First-principles data

According to HSE06@PBE, SnMoS4 (P-6m2) (at 1.5 GPa) has a calculated energy gap of 0.45 eV. At the DFT-PBEsol level, Sn3Al (P4/mmm) (remark: doubtful) shows a mean Fermi velocity ⟨vF⟩ of 11.23 10⁵ m/s.